Ba5 Bi2 O1 Se1 (P4/mmm, no. 123)
functional: LDA
remark: doubtful: it includes the strain energy of another functional's geometry
formation energy: -1.6 eV/atom

Zr3N2 (R-3c)
functional: PBEsol
formation energy: -1.6 eV/atom

Co1 H6 Na1 Rb2 (P-3m1, no. 164)
functional: LDA
formation energy: -0.4 eV/atom

Ba2 O9 Sr1 Ti3 (Pm, no. 6)
functional: SCAN
remark: doubtful: it includes the strain energy of another functional's geometry
formation energy: -3.5 eV/atom

Ag1 Al3 Co1 Hf3 Pd1 (P-6, no. 174)
functional: BEEF-vdW
formation energy: -0.5 eV/atom

Ag4 Ta1 (C2/m, no. 12)
functional: PBEsol
formation energy: 0.3 eV/atom

Au2 Ca3 Cd2 Sb4 (P-3m1, no. 164)
functional: PBEsol
formation energy: -0.7 eV/atom

Ag1 Cd2 Mg1 Te4 (Ama2, no. 40)
functional: SOGGA
formation energy: -0.3 eV/atom